DFT results

When tetragonal NdCeO2Cl2 in P4mm is calculated with r²SCAN+U, the ΔEf is -3.47 eV atom⁻¹.
We ran r²SCAN+U on tetragonal Fe2Ba3O6 in I4/mmm and found that its magnetization M is 0.00 μ_B/atom.
When rhombohedral Sn2Co3Ti2 in R3m is calculated with r2SCAN meta-GGA, the d ln M/d ln V is 3.88 and the bulk modulus −V(∂P/∂V) is 149 GPa.
We ran r2SCAN meta-GGA on cubic AlPd24Y8 in Pm-3m and found that its main component Vzz of the EFG tensor at Y is -0.06 ×10²¹ V/m², its (Vxx − Vyy)/Vzz at the Y site is 0.00 and its main component Vzz of the EFG tensor at Al is 0.00 ×10²¹ V/m².
We ran r²SCAN+U on monoclinic Mn2CaSbO4 in C2/c and found that its density of states at the Fermi level with spin-orbit coupling is 0.05 per eV per atom.
We ran r2SCAN meta-GGA on triclinic MoZnO4 in P-1 and found that its stiffness coefficient c45 is 0.8 GPa, its stiffness coefficient c46 is -1.9 GPa and its stiffness coefficient c56 is -3.3 GPa.
When hexagonal In3Au10 in P6_3/m is calculated with r2SCAN meta-GGA, the stiffness coefficient c11 is 157 GPa, the stiffness coefficient c12 is 122 GPa, the stiffness coefficient c13 is 120 GPa, the stiffness coefficient c33 is 151 GPa and the stiffness coefficient c44 is 19.7 GPa.
We ran r²SCAN+U on trigonal PuCoSrO6 in P-31c and found that its ΔEf is -2.23 eV atom⁻¹.
When triclinic C11H18Cl3N2NbO2 in P-1 is calculated with r²SCAN+rVV10, the b-axis hole effective mass is 3.6 m_0.
We ran r2SCAN meta-GGA on tetragonal Mo5Ta in P4/mmm and found that its ε2 at 3 eV excluding the intraband (Drude) term is 23 and its ε2 at 5 eV excluding the intraband (Drude) term is 19.
We ran r2SCAN meta-GGA on cubic Pu3PbK4O12 in Im-3m and found that its site-resolved magnetic moment (Pu) is 1.94 μ_B.
We ran r²SCAN+rVV10 on orthorhombic MgSr2Se3 in Pnma and found that its nearest-neighbour bond length d(Mg–Se) is 2.52 Å and its nearest-neighbour bond length d(Sr–Se) is 3.07 Å.
When trigonal NiPbBaF6 in P3 is calculated with r²SCAN+U, the atomic volume is 14.4 A^3/atom.
When trigonal Co8Mg3Sc in P3m1 is calculated with r2SCAN meta-GGA, the DOS(EF) is 0.73 per eV per atom.
When orthorhombic PdCdCsF5 in Imma is calculated with HSE06 hybrid DFT, the calculated direct band gap is 3.15 eV and the calculated energy gap including spin-orbit interaction is 3.07 eV.
We ran r2SCAN meta-GGA on the 99Ru Mössbauer effect in monoclinic RuSrO3 in Cm and found that its average isomer shift relative to Ru metal is -0.24 mm/s.
We ran r2SCAN meta-GGA on orthorhombic RhNdSi2 in Cmcm and found that its main component Vzz of the EFG tensor at Rh is 1.23 ×10²¹ V/m² and its (Vxx − Vyy)/Vzz at the Rh site is 0.24.
We ran r²SCAN+U on trigonal BaMnP2O8 in P-3 and found that its band gap pressure coefficient is 34.2 meV/GPa, its calculated ∂Eg/∂(ln V) is -2.17 eV, its calculated derivative of the smallest direct gap with respect to ln V is -1.96 eV, its d ln M/d ln V is 0.16 and its bulk modulus −V(∂P/∂V) is 63.4 GPa.
We ran r²SCAN + SOC on orthorhombic InAuLa2Te5 in Cmc2_1 and found that its hole-band spin splitting is 0.00 meV, its valence-band spin-splitting strength αv is 0.17 eV Å, its conduction-band spin splitting is 30 meV and its spin-splitting parameter α of the conduction band is 0.79 eV Å.
When La2NiGa8 in P4/mmm is calculated with r2SCAN meta-GGA, the R at λ = 450 nm is 66 %, the R at λ = 550 nm is 69 %, the R at λ = 633 nm is 67 % and the R at λ = 650 nm is 67 %.
When monoclinic W4Gd2O15 in P2_1/c is calculated with HSE06 hybrid DFT, the calculated electronic band gap is 5.48 eV.
We ran r²SCAN+rVV10 on the 193Ir Mössbauer effect in triclinic IrMn2S6 in P-1 and found that its Ir IS vs. Ir metal is -0.47 mm/s.
We ran r²SCAN+U on Mn3Fe2Sn(PO4)6 in P1 and found that its B0 is 137 GPa.
When monoclinic Au2Pd8Ge in C2/m is calculated with r2SCAN meta-GGA, the stiffness coefficient c44 is 58.2 GPa, the stiffness coefficient c55 is 31.7 GPa, the stiffness coefficient c66 is 45.4 GPa, the stiffness coefficient c15 is -27.7 GPa, the stiffness coefficient c25 is -10.5 GPa and the stiffness coefficient c35 is 36.1 GPa.